Calculated properties

ClHoO (space group No. 129), hole transport
functional: r²SCAN + SOC
S at carrier concentration 1e+18 cm⁻³ and T = 600 K: 776 uV/K
S at carrier concentration 1e+19 cm⁻³ and T = 600 K: 578 uV/K
S at carrier concentration 1e+20 cm⁻³ and T = 600 K: 385 uV/K
S at carrier concentration 1e+21 cm⁻³ and T = 600 K: 213 uV/K